Computed values

Formula  Symmetry  Case  Functional  Remark  Result
single Al adatom at a triangular-microfacet step edge (B step) on the (111) face of Ag  -  -  transition-state theory on r²SCAN+rVV10  this method missed its lab check on barriers; the adatom is metastable, as it's lower once it enters or rearranges the surface  ledge-diffusion hop rate per path along the step bottom at 25 °C 6.3e+07 s⁻¹; ledge-diffusion hop rate per path along the step bottom at 100 °C 5.6e+08 s⁻¹; ledge-diffusion hop rate per path along the step bottom at 250 °C 6.7e+09 s⁻¹; ledge-diffusion hop rate per path along the step bottom at 400 °C 2.7e+10 s⁻¹
Ru(0001), with a full layer of H in fcc hollows  -  recoil ejection of Ru from the surface, θ = 0° kick along the outward normal to Ru, 8.639 eV, anchored by 9 Ru-Ru and 3 Ru-H bonds, 1.04 Å below the highest atom, 1.01 nm² cell, 0 K, single trajectory  r²SCAN molecular dynamics  -  potential energy change at 13.99 fs 1.01 eV; potential energy change at 27.19 fs 2.14 eV; potential energy change at 42.59 fs 3.32 eV; potential energy change at 57.99 fs 4.31 eV; potential energy change at 77.79 fs 5.74 eV; potential energy change at 104.19 fs 7.07 eV
Al1 As1  -  O replacing As next to the H interstitial, charge +2, atom: O with 1 H at 0.98 Å and 2 Al at 1.93 Å, part of the defect  HSE06 ΔSCF on r²SCAN geometries  such values missed their lab check; one k-point can split like atoms by about 0.3 eV  O 1s core-level shift with respect to O_As in the +1 charge state 1.68 eV
shorted capacitor of wurtzite Al0.67Sc0.33N (0001) on Mo(110) and under Ti-ended TiN(111)  -  8 cation planes thick, ordered alloy with zigzag chains of the rarer cation, bcc Mo and rock-salt TiN strained to fit the film, abrupt single-domain model, polarized toward the top interface, at the interface that the polarization points away from  r²SCAN+rVV10  not checked against measurements; the top electrode is strained by up to 5.6%  film–electrode spacing, measured from the outermost cations to the first electrode plane 2.55 Å; interface-plane rumpling on the electrode side 0.28 Å; Bader charge summed over the near half of the electrode, per interface area 3.39 e/nm²; average Bader charge of the film's outermost N atoms -2.01 e; height of the film's outermost N atom relative to its last cation plane 0.87 Å
reaction Al(CH3CH(CH2)CH3)3(g) + Ru(chd)(CO)3(g) → RuAl(s) + chd(g) + 3 CH3C(CH2)CH3(g) + 3 CO(g) + 3/2 H2(g)  -  chd: 1,3-cyclohexadiene  rev-vdW-DF2  this method missed its lab check, putting depositions too far uphill  reaction energy from total electronic energies 3.61 eV; Gibbs free energy of reaction at 200 °C and 1 bar partial pressure of each gas -1.56 eV; Gibbs free energy of reaction at 300 °C and 1 bar partial pressure of each gas -2.50 eV; Gibbs free energy of reaction at 400 °C and 1 bar partial pressure of each gas -3.44 eV
α-cristobalite SiO2(101) with OSiMe3 and OH coverages of 2.4 and 2.4 nm⁻²  -  C atom (in a molecule with no bond to the surface; bonded to 3 H and C; one of 2 alike) of intact adsorbed ZnEt2, at a coverage of 0.61/nm²  r²SCAN on r²SCAN+rVV10 geometries  one of several forms of this termination  ground-state Bader charge of C 0.05 e; final-state partial charge on C from Bader analysis, including the charge of the core hole -1.09 e; change in adsorbate Bader electron population from the ground state to the core-hole state (overestimates electron transfer) 0.08
Si-N bond-breaking reaction in wet etching of silicon nitride (modeled as a Si(NH2)2F-N(SiH3)2 cluster) by aqueous OH⁻ with N(CH3)4⁺  -  extra explicit H2O: 3, etchant: 1 mol/L, preassociated, mechanism: associative  PBE0-D3(BJ)/SMD//B3LYP-D4  this method missed its lab check; the change with temperature is unreliable; ωB97M-V's Si-N barriers are far below those from measured etch rates  per-bond log10 TST rate (rate in s⁻¹) for 1 M preassociated etchant at T = 80 °C 4.4
cubic Si  Fd-3m  substitutional Be on the Si site at a perfect 60° dislocation, Burgers vector 1/2⟨110⟩, line along ⟨110⟩, glide plane (111), core structure: glide set, with a 5/7 ring and its core atoms paired along the line, one defect per 15.4 Å of line  r2SCAN  this method missed its lab check; the clean dislocation would itself be charged  dislocation binding energy with the Fermi level at the middle of the band gap, positive if attractive, defect charge -2 in the bulk and 0 at the dislocation core 0.88 eV